DFT results

Task: estimate the r2SCAN result for InIr2Sc (Fm-3m, cubic).
Answer: G-modulus 91 GPa and E 236 GPa

Q: What does HSE06 give for SnCdAgLiSe4 (I-4, tetragonal)?
A: The computed minimum direct band gap is 1.51 eV.

Q: What does G0W0 from r2SCAN, before the exciton give for RbAu (rubidium auride) (Pm-3m, cubic)?
A: The computed G₀W₀ quasiparticle gap (excitonic effects neglected) is 1.56 eV.

Q: What does r2SCAN give for PtCo3Fe8 (I4/mmm, tetragonal)?
A: The D_calc is 9.46 g/cc, the energy relative to competing phases is 25 meV per atom, the cohesive energy E_c is 4.93 eV per atom and the DOS at E_F is 0.23 per eV per atom.

Q: What does r2SCAN with independent particles and HSE06's gap, where absorption reaches 1 per μm give for YAu8Sc7S16 (Pm) (gap: HSE06, wavelength: 589, thickness: 500) (remark: by direct transitions alone, 0.27 eV above the indirect gap)?
A: The photon energy at which the absorption coefficient reaches 1 μm⁻¹ is 2.66 eV.

Q: What does r2SCAN give for the (112) surface of Ba3Sr2Ge2N6 (C2/c)?
A: The γ_surf is 0.85 J/m2.

Task: estimate the r2SCAN result for RhLi4H4 (I4/m, tetragonal).
Answer: energy relative to competing phases -14 meV per atom and DOS at E_F 0.13 per eV per atom

Q: What does r2SCAN give for PtK4Rb4(100) surface (I4/m, tetragonal)?
A: The γ_surf is 0.10 J/m2.

Task: estimate the r2SCAN+rVV10 result for In2Pt3Sb (C2/c, monoclinic).
Answer: D_calc 12.86 g/cc, energy relative to competing phases 7 meV per atom, cohesive energy E_c 4.95 eV per atom and DOS at E_F 0.37 per eV per atom

Task: estimate the r2SCAN result for TiMgCu2O4 (P2/m, monoclinic).
Answer: G-modulus 57 GPa and E 153 GPa

Q: What does r2SCAN give for CdGeO3 perovskite (Pnma)?
A: The computed E_g is 1.92 eV.

Task: estimate the r2SCAN result for the (110) surface of CoGe2 (cobalt digermanide) (Fm-3m, cubic) (spin polarization neglected).
Answer: workfunction 4.78 eV

Task: estimate the r2SCAN result for YBi (yttrium bismuthide) (P-6m2, hexagonal).
Answer: magnetic moment 0.00 Bohr magnetons per atom

Task: estimate the r2SCAN+rVV10 result for the (01-11) surface of Mg4Te3S (P3m1).
Answer: γ_surf 0.54 J/m2

Task: estimate the PBEsol result for NiAlSi (F-43m).
Answer: resistivity of a square wire of width 8 nm at 300 K 15.3 μΩ cm

Task: estimate the r2SCAN result for LiAl3Si6 (Pmma).
Answer: TDDFT absorption depth at 30.4 nm 322.8 nm, TDDFT absorption depth at 58.4 nm 125.3 nm, reflectivity at 30.4 nm (TDDFT) 0.14 % and reflectivity at 58.4 nm (TDDFT) 4.1 %